Calculated properties

clean (111) surface of copper, reaction tBuCOOH → C5H9O2* + H* (by C-H scission; tBuCOOH = pivalic acid), in-plane cell area 0.88 nm²; RPBE//r2SCAN+rVV10 (remark: r2SCAN+rVV10 missed its lab check on barriers); activation barrier (from the adsorbed state) 2.14 eV; transition-state energy (relative to the separated reactants) 2.41 eV